DFT results

Q: What does optB88-vdW//r2SCAN+rVV10 give for tetrakis(dimethylamido)hafnium adsorbed on a full inhibitor layer of aniline (bound by aniline + OH* → C6H6N* + H2O; 4.2 per nm²), less one molecule per cell, on amorphous HfO<sub>2</sub> surface bearing 6.7 OH groups per nm² (1.19 nm² of surface per supercell) (remark: not checked against measurements; one patch of a glass that a learned potential made)?
A: The energy of molecular adsorption, with negative values meaning bound is -1.17 eV.

Q: What does r2SCAN + defect scattering theory give for a hydrogen interstitial in rhodium (Rh) (space group No. 225)?
A: The dilute-limit defect resistivity per at.% is 0.154 μΩ cm per at.%.

Q: What does r²SCAN give for B-doped wurtzite Al<sub>0.67</sub>Sc<sub>0.33</sub>N with B on 12.5% of cation sites (zero stress, single Al<sub>26</sub>Sc<sub>16</sub>B<sub>6</sub>N<sub>48</sub> SQS, homogeneous polarization switching via the nonpolar h-BN-like phase) (remark: not checked against measurements)?
A: The polarization reversal barrier is 173.6 meV per formula unit and the ΔE(reversed − initial), same dopant site occupancy is 58.4 meV per formula unit.

Q: What does r²SCAN give for a (001) slab of titanium trialuminide (TiAl<sub>3</sub>) (space group No. 139) (D022 structure, 17.1 Å slab, relaxed in the 1×1 cell, cut between atomic planes 2.14 Å apart, with Al outermost on one side and Ti and Al on the other) (remark: r2SCAN probably overstates the clean faces' magnetism)?
A: The electron work function (on the side cut with Al outermost) is 4.2 eV and the electron work function (on the side cut with Ti and Al outermost) is 4.3 eV.

Task: estimate the ωB97M-V//ωB97X-D3(BJ) result for the gas-phase electron-impact dissociative ionization SeO<sub>2</sub>Cl<sub>2</sub> + e⁻ → SeO<sub>2</sub>Cl⁺ (rearranged) + Cl + 2e⁻ (remark: not checked against measurements).
Answer: thermodynamic threshold energy at 0 K 11.56 eV

Q: What does LAK on r2SCAN geometries give for a Zn atom (bonded to 5 O at 1.96 to 2.15 Å) in amorphous InGaZnO4 of low density (5.53 g/cm³) (defect-free, quenched sample 7) (remark: such values missed their lab check; a learned potential made the glass)?
A: The ⁶⁷Zn C_Q is 15.2 MHz.

Q: What does r2SCAN+rVV10 give for the reaction Ge2H6(g) → GeH3* + GeH3* (dissociative adsorption; GeH3 goes to the Si rest atom and GeH3 to the Si adatom) at an adatom and the nearest rest atom (bare Si and bare Si) on clean silicon (111) surface with a 2×2 array of adatoms (slab model with a 1.54 nm² lateral cell)?
A: The distance between Ge and Si at the transition state, the shorter of two bonds the reaction forms is 2.89 Å, the distance between Ge and Si at the transition state, the longer of two bonds the reaction forms is 2.95 Å, the TS bond length of the Ge–Ge bond that is cleaved is 2.59 Å and the lower bound on the size of the imaginary frequency along the reaction coordinate at the TS is 154 cm^-1.

Q: What does HSE06 on r2SCAN geometries give for a Zn atom (neighbours O at 1.94, 1.98 and 2.00 Å; nearest metal Ga at 2.80 Å; 1.84 Å from the defect) at an O vacancy (charge +1; the missing O was bonded to 1 Ga and 2 Zn; nearest metals Zn at 1.8 Å, Ga at 1.9 Å, Zn at 2.3 Å, Zn at 3.5 Å and Zn at 3.6 Å) in a-InGaZnO (In:Ga:Zn = 1:1:4) (remark: a learned potential made the glass; this form is never the stable one in HSE06)?
A: The s-orbital spin population in the atom's PAW sphere is 0.042 electrons, the p component of the local spin magnetization in the PAW sphere is 0.045 electrons and the d contribution to the atomic spin moment inside the PAW sphere is 0.005 electrons.

Q: What does HSE06 (partly with r2SCAN force constants) + T-matrix and Boltzmann transport give for phosphorus replacing nitrogen in beta-silicon nitride (space group No. 176) (6h N site, charge +1, 1 unpaired electron, no free-carrier scattering, 1e20 defects/cm³, 300 K, relaxation-time approximation) (remark: the same calculation in r2SCAN missed its lab check on dopants that give free carriers; the defect's scattering is probably a little low; leaves out scattering by the defect's spin or reorientation; this method makes the pure crystal's conductivity far too high)?
A: The cut-off frequency below which phonon modes account for 50% of the lattice heat conduction is 4.2 THz and the phonon MFP Λ at κ<sub>cum</sub>/κ<sub>L</sub> = 50% is 91 nm.

Q: What does transition-state theory with Eckart tunneling on r2SCAN-D4//ωB97X-D3(BJ) give for the gas-phase reaction Hf(MeCp)2(CH3)2 + SiH3OH → Hf(OSiH3)(MeCp)(CH3)2 + MeCpH (second reactant: a molecular model of a lone silanol, in its smallest model; surface modeled: silica; MeCpH: 1-methylcyclopentadiene) (remark: not checked against measurements; part of the path wasn't followed, so the barrier may be higher)?
A: The log10 of the bimolecular rate constant in cm³/(molecule·s) at 100 °C (high-pressure limit) is -21.1, the log10 of the bimolecular rate constant in cm³/(molecule·s) at 200 °C (high-pressure limit) is -19.9, the log10 of the bimolecular rate constant in cm³/(molecule·s) at 300 °C (high-pressure limit) is -19.1 and the log10 of the bimolecular rate constant in cm³/(molecule·s) at 400 °C (high-pressure limit) is -18.5.

Q: What does harmonic transition-state theory on RPBE//rev-vdW-DF2 give for the reaction CH3C(C)CO* → CH3CC* + CO* on Ru(0001)?
A: The log10 of the forward rate constant in s⁻¹ at 200 °C is 5.9, the log10 of the forward rate constant in s⁻¹ at 300 °C is 7.3, the log10 of the forward rate constant in s⁻¹ at 400 °C is 8.3 and the log10 of the reverse reaction rate per site in s⁻¹ at unit coverages and 300 °C is -1.6.

Q: What does GGA-PBEsol give for 6-atom gold cluster on the (111) surface of aluminum (lowest-energy geometry found, no chemical reaction with the support) (remark: the same calculation in r2SCAN+rVV10 missed its lab check; a larger cell may hold a lower, longer shape)?
A: The cluster binding energy per atom vs. separated adatoms on the surface (positive = bound) is 0.18 eV, the energy cost of splitting off one atom as an isolated adatom is 0.25 eV, the ΔE per atom relative to bulk metal is -0.22 eV, the mean adsorption energy per atom relative to free atoms (positive = exothermic) is 3.95 eV, the ΔE of fission into supported clusters of size 4 and 2 is 0.30 eV and the ΔE of fission into supported clusters of size 3 and 3 is 0.26 eV.

Q: What does r2SCAN+rVV10 give for the etch step *W + *OH + HF(g) → *W-F + H2O(g) (HF turning OH into H2O; once the site has reacted with 1 HF) on W(110), with half a layer of O in threefold hollows (2×1) (periodic surface cell, 1.13 nm² in area) (remark: not checked against measurements; a better way to the gas may need less)?
A: The desorption energy of the volatile product is 1.17 eV.

Task: estimate the PBE0-D3(BJ)//ωB97X-D3(BJ) result for the gas-phase dissociative ionization e⁻ + Zr(NMe2)2(OH)2 → Zr(NMe2)(OH)2 + NMe2⁺ + 2 e⁻ (remark: not checked against measurements; a ground state's spin is unsure; the ion is taken intact, though it has a lower isomer).
Answer: thermodynamic threshold energy at 0 K 12.21 eV

Task: estimate the r2SCAN on HSE06 geometries result for the hafnium vacancy in zircon-type hafnium silicate (charge -3, spin 1/2, about Cs symmetry, nucleus: O with 1 Si at 1.63 Å and 2 Hf at 2.11 to 2.31 Å, 2.84 Å from the atom with the most spin, mean of 2 alike) (remark: this charge is never the stable one; in a test radical the isotropic part was over 25% off the all-electron value).
Answer: isotropic hyperfine interaction with the oxygen-17 nucleus -4.72 MHz and axial component of the ¹⁷O hyperfine tensor, (A∥ − A<sub>iso</sub>)/2 -4.38 MHz

Task: estimate the r2SCAN on HSE06 geometries result for the hydrogen–fluorine complex (H<sub>i</sub>–F<sub>i</sub>) in monoclinic zirconia (space group No. 14) (charge -1, spin 1/2, about C1 symmetry, nucleus: Zr with 7 O at 2.06 to 2.28 Å, 3.34 Å from the atom with the most spin) (remark: not checked against measurements; this charge is never the stable one).
Answer: ⁹¹Zr nuclear quadrupole coupling constant (NQCC) -21.0 MHz

Task: estimate the r2SCAN-D4//ωB97X-D3(BJ) result for dissociative ionization of gaseous Al(O<sub>2</sub>CH)<sub>2</sub> by electron impact to give Al(O<sub>2</sub>CH), rearranged O<sub>2</sub>CH⁺ and 2 outgoing electrons (remark: not checked against measurements).
Answer: thermodynamic threshold energy at 0 K 11.74 eV

Task: estimate the HSE06 (relaxed in HSE06) result for a-In<sub>2</sub>O<sub>3</sub> with interstitial H (electron chemical potential at the CBM, ½H<sub>2</sub> as the reservoir) (remark: a learned potential made the glass; not checked against measurements).
Answer: sample-to-sample standard deviation of the lowest-energy-site formation energy, charge state +1 0.10 eV and between-sample standard deviation of the formation energy at the energetically most favorable site for charge -1, with the -1 state restricted to the hydride 0.25 eV

Q: What does CCSD(T)//PBE0-D3(BJ) give for the gas-phase reaction AlHMe2 + H2O → AlMe2(OH) + H2 (remark: not checked against measurements)?
A: The reaction enthalpy change, ΔH<sub>rxn</sub> (298 K) is -133.2 kJ/mol.

Task: estimate the r²SCAN result for a free-standing 3.1 nm thick (111) film of Cu (space group Fm-3m) (15 atomic layers).
Answer: density of states at the Fermi level 0.291 states/(eV atom)

Q: What does HSE06-D3(BJ) on r2SCAN+rVV10 geometries give for one Ne atom on free-standing monolayer h-BN with a triangular nine-atom hole (six B and three N) whose 9 rim atoms each carry one H (remark: r2SCAN+rVV10 missed its lab check on the few such cases measured)?
A: The physical adsorption energy (negative = energetically favorable) is -0.043 eV.

Q: What does RPBE give for a 2-atom W cluster on TiN(111), with a full layer of O in the places of the next N, and H on one O in three (lowest-energy geometry found, no chemical reaction with the support) (remark: the same calculation in r2SCAN+rVV10 missed its lab check; rests on an intact structure that is metastable against reacting with the surface; an idealized termination)?
A: The ΔE per atom relative to bulk metal is 4.76 eV and the mean adsorption energy per atom relative to free atoms (positive = exothermic) is 2.90 eV.

Task: estimate the scalar-relativistic r2SCAN result for an isolated neutral Se–Lu atom pair (most stable electronic state found, plus sign indicates excess positive charge on the Lu side).
Answer: μ(R = 0.35 Å) -1.28 D, μ(R = 0.4 Å) -0.62 D, μ(R = 0.45 Å) -0.10 D, μ(R = 0.5 Å) 0.61 D, μ(R = 0.6 Å) 3.18 D and μ(R = 0.7 Å) 3.11 D

Task: estimate the r²SCAN result for a Si dangling bond (backed by three N) with P in place of the Si near the interface of Si3N4 on the polar faces of GaN (GaN(000-1)/a-Si<sub>3</sub>N<sub>4</sub>, N face, interface 2, distance 1.0 Å into a-Si<sub>3</sub>N<sub>4</sub>) (remark: one site in one model; not checked against measurements).
Answer: passivation reaction energy (negative if exothermic) exchanging atoms with black P and Si (Fermi level at mid-gap of GaN) 2.01 eV

Task: estimate the rev-vdW-DF2 result for the reaction Ta(NH2)Br3* → Ta(HBr)(NH)Br2* on N-terminated ε-TaN(10-11) (remark: this method missed its lab check; only an estimate, as no saddle converged).
Answer: reaction barrier measured from the adsorbed reactant 1.81 eV

Task: estimate the scalar-relativistic LDA result for an isolated neutral O–Cd atom pair (lowest-lying state found, measured from the free-atom dissociation limit) (remark: not checked against measurements).
Answer: E<sub>int</sub> at R = 0.2 Å 7247.5 eV, E<sub>int</sub> at R = 0.25 Å 4484.9 eV, E<sub>int</sub> at R = 0.3 Å 2925.6 eV, E<sub>int</sub> at R = 0.35 Å 2008.6 eV, E<sub>int</sub> at R = 0.4 Å 1438.8 eV and E<sub>int</sub> at R = 0.45 Å 1053.6 eV

Task: estimate the r2SCAN-D4/SMD//B3LYP-D4 result for the oxidative attack of aqueous HO<sub>2</sub>⁻ on the Ge–Si bond of the Ge(SiH<sub>3</sub>)<sub>2</sub>F–SiH<sub>3</sub> cluster model of SiGe (explicit solvation by 3 extra waters, 1 molar etchant, oxidation in more than one elementary step) (remark: this method missed its lab check; the change with temperature is unreliable; ωB97M-V's barriers for Ge and SiGe are far above those from measured etch rates).
Answer: lg(k/s⁻¹) per bond from Eyring theory at 80 °C and c(etchant) = 1 mol/L 8.5

Task: estimate the r2SCAN with half a core hole result for an O atom (of a hydroxyl; neighbours In at 2.16 Å (which has 6 O), In at 2.17 Å (6 O), In at 2.38 Å (5 O); H at 1.003 Å; 1.0 Å from the defect) at interstitial H (charge +1; as a hydroxyl; nearest metals Zn at 2.4 Å, In at 2.7 Å, In at 2.9 Å, In at 2.9 Å and In at 2.9 Å) in a-InGaZnO (In:Ga:Zn = 5:1:3) (1 eV line broadening, absolute energy scale set by the measured peak of ZnO) (remark: such values missed their lab check; a learned potential made the glass; includes a lasting rearrangement of the glass).
Answer: O K-edge onset energy (σ = 0.25 Mb) 532.90 eV, intensity-weighted mean energy of the O K-edge absorption (528–548 eV) 540.21 eV, O K-edge XAS peak position (1st of 3 peaks) 534.5 eV, energy of the 2nd of 3 maxima in the oxygen K-edge X-ray absorption spectrum 540.8 eV and O K-edge XAS peak energy E<sub>peak</sub> (3rd of 3) 546.6 eV

Q: What does ωB97M-V//PBE0-D3(BJ) give for the gas-phase reaction TaF5(C2H4) → TaF5 + C2H4 (remark: not checked against measurements)?
A: The bond dissociation enthalpy at 298 K is 41.9 kJ/mol, the reaction Gibbs free energy at 298 K and 1 bar is 1 kJ/mol, the reaction Gibbs free energy at 500 K and 1 bar is -28 kJ/mol and the reaction Gibbs free energy at 700 K and 1 bar is -55 kJ/mol.

Task: estimate the r2SCAN+rVV10 on rescaled rev-vdW-DF2 geometries result for subsurface interstitial F under the Ni/Si-terminated NiSi(111) surface (axes b < a < c, 1.3 F atoms/nm², most stable site up to 2.15 Å deep) (remark: the same calculation in rev-vdW-DF2 missed its lab check on pure metals; a host atom moved far off its site; metastable, as a structure with a displaced host atom lies lower).
Answer: E<sub>abs</sub> of F (gas ref. HF − 0.5 H<sub>2</sub>, exothermic negative) 1.83 eV and relative energy (on-surface fluorine taken as zero) 3.84 eV

Q: What does r2SCAN on HSE06 geometries give for tungsten replacing silicon in 4H-silicon carbide (space group No. 186) (4H polytype, charge 0, spin 1, on the quasi-cubic site of Si, about C3v symmetry, nucleus: C with 4 Si at 1.88 to 1.89 Å, 4.34 Å from the atom with the most spin, mean of 6 alike)?
A: The Voronoi spin population of the atom is 0.005 electrons.

Q: What does r²SCAN give for manganese replacing cobalt in FeSi-type cobalt monosilicide (remark: not checked against measurements)?
A: The relaxation volume is 2.5 Å³, the m<sub>loc</sub> (solute) is 0.8 μB, the change in total magnetic moment due to the defect is 2.5 μB, the slope of the defect formation energy versus biaxial strain in the (001) plane (tensile positive) is -48 meV/% and the strain coefficient of the formation energy for uniaxial stress along [100], tension positive is -17 meV/%.